DFT results

[r²SCAN] NaLiAu2F8 (C2/m), +3.6% biaxial strain in the (001) plane (remark: doubtful: two programs disagree under PBEsol): lowest zone-centre optic mode frequency (negative when imaginary) = -96.20 1/cm
[r²SCAN] RbTl2NbSe4 (I-42m), at 2 GPa: lowest zone-centre optic mode frequency (negative when imaginary) = 24.82 1/cm
[GGA-PBEsol] InBN2 (P-4m2), +1.5% biaxial strain in the (110) plane: lowest zone-centre optic mode frequency (negative when imaginary) = 236.1 1/cm, directionally averaged lattice thermal conductivity κL at 300 K = 33.37 W m⁻¹ K⁻¹, κ_lat ⊥ c at 300 K = 36.54 W m⁻¹ K⁻¹, κl,avg (300 K, no isotope scattering) = 33.64 W m⁻¹ K⁻¹
[GGA-PBEsol] NbWV₄ (F-43m): lowest zone-centre optic mode frequency (negative when imaginary) = 163.8 1/cm